Calculated properties

At the r2SCAN meta-GGA level, Pb substituting for Al in Ni4Al (space group C2/m) (1 in 6) shows a lattice parameter a of 7.881 Å, a lattice parameter b of 3.596 Å, a unit-cell edge length c of 5.569 Å, a mean dopant-site bond length (CN = 12) of 2.601 Å and a ΔV_atom/V_atom of 2.928 %.
At the r2SCAN meta-GGA level, Cd at the In position (CdIn) (next to 4 As) in monoclinic AlIn4N2As3 (space group No. 8) (1 out of 12) shows a lattice parameter a of 6.745 Å, a lattice parameter b of 3.894 Å, a unit-cell edge length c of 16.55 Å, a mean dopant-site bond length (CN = 4) of 2.566 Å and a ΔV_atom/V_atom of -0.776 %.
According to r2SCAN meta-GGA, Pd at the Mn position (PdMn) in L12 Pt3Mn (1 out of 8) has a lattice parameter a of 3.912 Å, a mean dopant-site bond length (CN = 12) of 2.782 Å and a ΔV_atom/V_atom of 0.336 %.
According to r2SCAN meta-GGA, Pd at the Ru position (PdRu) (site 3 of 4) in tetragonal Ru3NbTi2 (space group No. 123) (8.33% Pd substitution) has a lattice parameter a of 3.069 Å, a unit-cell edge length c of 19.04 Å, a mean dopant-site bond length (CN = 8) of 2.691 Å and a ΔV_atom/V_atom of 0.664 %.
At the HSE06 hybrid DFT level, orthorhombic Ga2CuAsSe2 (space group No. 36) shows a lattice parameter a of 11.98 Å, a lattice parameter b of 6.900 Å, a unit-cell edge length c of 6.610 Å, a crystal density of 5.300 g/cm^3, an average nearest-neighbor distance of 2.408 Å and a shortest interatomic distance of 2.366 Å.
According to r2SCAN meta-GGA, In at the Hg position (InHg) (site 1 of 3) in monoclinic ordered Cd0.5Hg0.5Te (space group No. 6) (1 out of 6) has a lattice parameter a of 8.088 Å, a lattice parameter b of 4.685 Å, a unit-cell edge length c of 11.37 Å, a mean dopant-site bond length (CN = 4) of 2.880 Å and a ΔV_atom/V_atom of 1.488 %.
At the r2SCAN meta-GGA level, Ca at the Mg position (CaMg) in tetragonal ZnTiMg (space group No. 129) (1 out of 8) shows a lattice parameter a of 3.215 Å, a unit-cell edge length c of 10.48 Å, a mean dopant-site bond length (CN = 13) of 3.174 Å and a ΔV_atom/V_atom of 3.251 %.
At the DFT (PBEsol) level, N at the O position (NO) (2-fold site) in α-UH2O4 (1 out of 24) shows a lattice parameter a of 4.188 Å, a lattice parameter b of 10.15 Å, a unit-cell edge length c of 6.792 Å, a mean dopant-site bond length (CN = 2) of 1.735 Å and a ΔV_atom/V_atom of -0.248 %.
According to r2SCAN meta-GGA, La2RhIn8 (space group Cmmm) has a lattice parameter a of 6.668 Å, a lattice parameter b of 6.698 Å and a unit-cell edge length c of 12.41 Å.
At the DFT (PBEsol) level, cubic Co7Fe (space group No. 225) shows a lattice parameter a of 6.960 Å.
According to HSE06 hybrid DFT, CaTa2O6 (space group C2/m) has a lattice parameter a of 9.982 Å, a lattice parameter b of 3.821 Å and a unit-cell edge length c of 7.266 Å.
According to r2SCAN meta-GGA, Te at the Sb position (TeSb) (next to 1 Mo, 1 P and 2 W) in monoclinic MoWP2Sb2 (space group No. 8) (25% Te substitution) has a lattice parameter a of 12.05 Å, a lattice parameter b of 3.298 Å, a unit-cell edge length c of 5.455 Å, a mean dopant-site bond length (CN = 4) of 2.728 Å and a ΔV_atom/V_atom of 0.692 %.
According to r2SCAN meta-GGA, As at the P position (AsP) (site 1 of 8) in monoclinic ordered In0.625Al0.375P (space group No. 8) (1 out of 16) has a lattice parameter a of 27.62 Å, a lattice parameter b of 4.054 Å, a unit-cell edge length c of 7.033 Å, a mean dopant-site bond length (CN = 4) of 2.574 Å and a ΔV_atom/V_atom of 0.623 %.
At the r2SCAN meta-GGA level, tetragonal Sn2GaSb (space group No. 122) shows a lattice parameter a of 6.360 Å, a unit-cell edge length c of 12.79 Å, a crystal density of 5.508 g/cm^3, an average nearest-neighbor distance of 2.707 Å and a shortest interatomic distance of 2.651 Å.
According to DFT (PBEsol), hexagonal Ni6Ge2Si (space group No. 189) has a lattice parameter a of 6.395 Å, a unit-cell edge length c of 2.870 Å, a crystal density of 8.584 g/cm^3, an average nearest-neighbor distance of 2.327 Å and a shortest interatomic distance of 2.277 Å.
According to r2SCAN meta-GGA, Ge at the P position (GeP) (site 1 of 3) in monoclinic Ga7P3As2Sb2 (space group No. 8) (1 out of 9) has a lattice parameter a of 6.975 Å, a lattice parameter b of 4.026 Å, a unit-cell edge length c of 23.43 Å, a mean dopant-site bond length (CN = 4) of 2.434 Å and a ΔV_atom/V_atom of 0.247 %.